{"formula": "CuBiTe", "sg": "P3m1, No. 156", "xc": "r2SCAN+D4", "net magnetization [μB per atom]": 0.0}